Calculations on a Co adatom on a pseudomorphic monolayer of Ni on Co(0001) with transition-state theory on r2SCAN+rVV10 with RPBE's prefactor (remark: not checked against measurements; the added element's arrangement is assumed; only a scale, as the barrier is under 3 kT) yield an adatom hop rate per path along the easy diffusion direction at 25 °C of 4e+11 s⁻¹, an adatom hop rate per path along the easy diffusion direction at 100 °C of 5.8e+11 s⁻¹, an adatom hop rate per path along the easy diffusion direction at 250 °C of 8.8e+11 s⁻¹ and an adatom hop rate per path along the easy diffusion direction at 400 °C of 1.1e+12 s⁻¹.

Calculations on gaseous Mo(NMe2)4 (name: tetrakis(dimethylamido)molybdenum) with ωB97M-V//ωB97X-D3(BJ) (remark: not checked against measurements; the ion is at best metastable) yield an adiabatic electron affinity (AEA) of -0.09 eV.

With harmonic transition-state theory on optB88-vdW//rev-vdW-DF2, we obtain for the reaction Cu(dmap)2* → Cu(CH3N(CH3)CH2CH(CH2)O)(dmap)* + H* on Al-terminated θ-CuAl2(001) precovered with 1.6 dmap per nm² (1.83 nm² cell, dmap: 1-dimethylamino-2-propoxide) (remark: the same calculation in rev-vdW-DF2 missed its lab check on clean surfaces' barriers; the layer rearranges into a higher form than its reference, and a lower one may exist; the surface itself rearranges; a lower path, on which other bonds change too, may exist; may be too fast, as any rise to the separated fragments isn't counted) a log10(k1/s⁻¹), forward step, T = 200 °C of -12.1, a log10(k1/s⁻¹), forward step, T = 300 °C of -7.7 and a log10(k1/s⁻¹), forward step, T = 400 °C of -4.6.

Calculations on the aqueous ligand substitution [Ti(OH)₄(H₂O)₂] + H⁺ + Br⁻ → [TiBr(OH)₃(H₂O)₂] + H₂O with ωB97M-V/SMD//B3LYP-D4 with no outer waters and a literature proton hydration energy (remark: not checked against measurements, and ωB97M-V/SMD's mean absolute error on binding constants is 8.1 log units) yield a decadic logarithm of Keq at 25 °C of 5.7 and a standard-state reaction Gibbs free energy (25 °C) of -32.3 kJ mol⁻¹.

With r2SCAN on r2SCAN+rVV10 geometries, we obtain for reacted HO2 (split into OH (on Cu) and O (on Cu)) on bare Cu(111) (coverage 1.14 per nm²) (remark: other products may be lower) a work function (WF) of the surface with the adsorbed species of 4.65 eV.

Calculations on tetragonal (P42/nmc) HfO₂:Ba with Ba at a cation-site fraction of 3.12% and compensating V_O at an O-site fraction of 1.56% (epitaxially strained to the (111) plane of the polar phase at -2% biaxial strain, in its own lowest-energy orientation, single Hf₃₁BaO₆₃ SQS) with PBEsol (remark: the same calculation in r2SCAN+rVV10 missed its lab check; the tetragonal cell is distorted, and is tetragonal only on average) yield a ⟨ε^S⟩, static relative permittivity of 28.2, a static ε^S33 in the film frame, fourfold axis at ~55° to the film normal of 29.4, a smallest principal component of the clamped static dielectric tensor of 21.3, a median principal value of the static relative permittivity tensor, constant strain of 29.4 and an ε_max^S (static, largest principal value) of 34.0.

Calculations on Li_In in cubic indium monophosphide [#216] (ground-state structure at each charge state q) with HSE06 (remark: it may have changed its form) yield a (-1/-2) transition level above the valence band maximum under -2% biaxial (001) in-plane strain, for the lowest-energy orientation of 0.245 eV.

Calculations on a C atom (bonded to 5 Ti at 2.06 to 2.10 Å and 1 Al at 2.07 Å; bonded to the added Al; 1.9 Å into the electrode from the electrode's outer plane) at Al on Ti's site (in the electrode's outer plane) in a stack of HfO₂ (amorphous) contacted on both sides by Ti₃AlC(001) with r2SCAN ΔSCF (remark: atoms' shifts narrowly missed their lab check; one small model of the interface; the stack's own moments are left out) yield a ΔBE (C 1s, same atom, with defect minus without) of 0.09 eV.

With PBEsol + Boltzmann transport, we obtain for Al-terminated D513 Ni2Al3(0001) with a flat, clean surface (slab cut with (Ni) as the second layer, 1.00 Å beneath the top one, primitive surface mesh) (remark: the same calculation in r2SCAN missed its lab check on pure metals) a surface diffuseness 1 − p (0 = fully specular) of 0.075, a resistivity size-effect coefficient per surface, Δρ × t, thick-film limit of 1.36 μΩ cm nm, a drift-momentum loss fraction 1 − p on electron scattering, as calculated before relaxation (specular = 0) of 0.077 and a (ρ_film − ρ0)·t/2 for a thick film with two identical, totally diffuse surfaces of 18.03 μΩ cm nm.

Calculations on ZrCo₂Si₂ [#139] with r2SCAN + Boltzmann transport with electron-phonon scattering (remark: this method missed its lab check) yield an a-axis phonon-limited resistivity at 295 K of 17.4 μΩ·cm, a ρph along the c axis at 295 K of 7.42 μΩ·cm, a phonon-limited resistivity 3/Tr(σ) at 295 K of 12.0 μΩ·cm and a carrier mean free path of the electrons at 295 K, as the ρλ product over the electron-phonon resistivity of 10.3 nm.

With TASK on r2SCAN geometries, we obtain for ZnO (space group P63mc) doped with 2.6×10²¹ cm⁻³ Y (6.25% of the Zn sublattice) (periodically repeated neutral dopants, lattice constants fixed at the undoped r2SCAN values, no SOC) (remark: not checked against measurements) an EF − E_CBM of the pure host at equal electron concentration with a homogeneous compensating background charge of 1.741 eV.

Calculations on the O_N-Hᵢ complex in sinoite (disilicon dinitride oxide) (charge -1, spin 1/2, about C1 symmetry, nucleus: O with 2 Si at 1.66 to 1.76 Å, 1.76 Å from the atom with the most spin) with DD-PBE0 on HSE06 geometries (remark: this charge is never the stable one) yield a ¹⁷O isotropic hyperfine coupling constant of -94.4 MHz, an anisotropic part b of the ¹⁷O hyperfine interaction (A∥ = a_iso + 2b) of -33.6 MHz, a quadrupolar coupling constant χ of oxygen-17 of 3.53 MHz and a Voronoi spin population of the atom of 0.192 electrons.

Calculations on dissociation of adsorbed SiH₂N(CH₃)₂ into SiHN(CH₃)₂* and H* on Si-terminated t-MoSi₂(112) (tetragonal) with rev-vdW-DF2 (remark: this method missed its lab check) yield an ETS − EIS, with the adsorbed reactant as initial state of 0.70 eV.

Calculations on the reaction RuH2(PF3)3* → RuH2(PF3)2* + PF3* on Al-terminated RuAl(100) with harmonic transition-state theory on optB88-vdW//rev-vdW-DF2 (remark: the same calculation in rev-vdW-DF2 missed its lab check on barriers) yield a log10(k1/s⁻¹), forward step, T = 200 °C of 8.9, a log10(k1/s⁻¹), forward step, T = 300 °C of 9.6 and a log10(k1/s⁻¹), forward step, T = 400 °C of 10.1.

Calculations on a supported Mo_6 cluster on bare TaC(100) (lowest-energy geometry found, no chemical reaction with the support) with RPBE (remark: the same calculation in r2SCAN+rVV10 missed its lab check; a larger cell may hold a lower, longer shape) yield an energy gain per atom on clustering of isolated adatoms (positive if clustering is favourable) of 1.63 eV, a single-atom removal energy, referenced to an isolated adatom on the surface of 1.92 eV, a formation energy per metal atom (reference: bulk metal) of 1.22 eV, a per-atom atomisation energy of the adsorbed cluster into gas-phase atoms, leaving the clean slab of 4.43 eV, a fragmentation energy, N → 4 + 2 atoms, both fragments adsorbed of 1.40 eV and a fragmentation energy, N → 3 + 3 atoms, both fragments adsorbed of 2.66 eV.

With transition-state theory on ωB97M-V//r2SCAN+rVV10, we obtain for the reaction O-H* + Ru(EtCp)2 → O-Ru(EtCp)* + EtCpH (Ru(EtCp)2 = bis(ethylcyclopentadienyl)ruthenium) at a full inhibitor layer of butanoic acid (bound by nPrCOOH + OH* → C4H7O2* + H2O; 3.4 per nm²) on amorphous SiO₂ with 4.1 OH per 100 Å² of surface (supercell area 1.45 nm², p_gas = 10 Pa) (remark: not checked against measurements; a higher saddle may lie on the way; one patch of a glass that a learned potential made; the slab has a lower form; with estimated vibrations) an Arrhenius activation energy of the reaction from the adsorbed state at 250 °C of 4.18 eV, a log10 of the surface reaction rate constant relative to the adsorbed state, k in s⁻¹, T = 250 °C of -29.2, a log10 of the rate constant of the reverse reaction in s⁻¹ at 250 °C of -0.5 and a log10 of the reaction probability at 250 °C of -39.0.